Computed values

When a Si atom (bonded to 1 H at 1.46 Å and 3 O at 1.60 to 1.64 Å; bonded to the added H; 1.0 Å into the amorphous SiO2 from the interface) at interstitial H (charge -1; 2.3 Å into the amorphous SiO2 from the interface) in a stack of amorphous HfO2 on amorphous SiO2 is calculated with PBEsol ΔSCF on HSE06 geometries (remark: atoms' shifts narrowly missed their lab check; one small model of the interface; the frozen core made Si's shifts 12% too large in test molecules), the initial-state part of the Si 2p shift (relative to the mean line inside the amorphous SiO2 without the defect) is -1.26 eV and the final-state (screening) part of the Si 2p shift (relative to the mean line inside the amorphous SiO2 without the defect) is -0.45 eV.